Computed values

r²SCAN predicts that tetragonal CuGa8 (space group I4/mmm, No. 139) has a ρ_calc of 6.87 g/cm^3.
r²SCAN predicts that trigonal Ag2ScZr2S6 (space group P-31m, No. 162) has a reflectance (λ = 450 nm) of 33 %, a reflectance (λ = 550 nm) of 34 %, a reflectance (λ = 633 nm) of 30 % and a reflectance (λ = 650 nm) of 29 %.
r²SCAN gives TiGeSi (space group Fdd2) a Ti 3d PDOS at EF (states/eV/Ti atom) of 0.75, a Ge 4s PDOS at EF (states/eV/Ge atom) of 0.014, a Ge 4p PDOS at EF (states/eV/Ge atom) of 0.13 and a Si 3p PDOS at EF (states/eV/Si atom) of 0.13.
r²SCAN predicts that rhombohedral La2Pd6GeB (space group R-3m, No. 166) has a number of electrons in occupied 4s states per Ge atom of 1.4, a Ge 4s-band center vs. EF (occupied states) of -9.20 eV, a number of electrons in occupied 4p states per Ge atom of 3.0, a Ge 4p-band center vs. EF (occupied states) of -3.02 eV, a number of electrons in occupied 2p states per B atom of 2.5 and a B 2p-band center vs. EF (occupied states) of -4.45 eV.
r²SCAN gives monoclinic BiCdS2Br (space group C2/m, No. 12) an electron effective mass me* along the b direction of 0.20 m₀, an electron effective mass at 3° from the c axis of 0.43 m₀ and a me* (3° from a*) of 3.5 m₀.
r2SCAN+rVV10 gives monoclinic Rb3Ce2YSe6 (space group C2/m, No. 12) a ⟨q_Bader⟩(Rb) of 0.79 e, a ⟨q_Bader⟩(Ce) of 1.82 e, a ⟨q_Bader⟩(Y) of 1.98 e and a ⟨q_Bader⟩(Se) of -1.33 e.
r2SCAN+rVV10 predicts that orthorhombic Rb2AgCaCl5 (space group Cmc21, No. 36) has an average volume of rubidium atoms by Bader partitioning of 26.6 Å³, an average volume of silver atoms by Bader partitioning of 22.9 Å³, an average volume of calcium atoms by Bader partitioning of 13.4 Å³ and an average volume of chlorine atoms by Bader partitioning of 32.5 Å³.
r2SCAN+U predicts that triclinic ZnNi3B4O10 (space group P1, No. 1) has an elastic stiffness C45 of -11.9 GPa, an elastic stiffness C46 of 11.9 GPa and an elastic stiffness C56 of -9.1 GPa.